Computed values

## vapor-phase conversion of Ru(CH<sub>2</sub>CHCH<sub>2</sub>)<sub>2</sub> into Ru(CH<sub>2</sub>CHCH<sub>2</sub>)<sub>2</sub>(NH<sub>2</sub>)<sub>2</sub> via N<sub>2</sub>H<sub>4</sub> oxidative addition
ωB97X-D3(BJ) results
Hirshfeld charge on the Ru in the first reactant: 0.36 e
N-N distance (reacting bond in the second reactant): 1.42 Å
N-N Mayer bond order (reacting bond in the second reactant): 1.08
Hirshfeld charge on the N at the reaction site in the second reactant: -0.23 e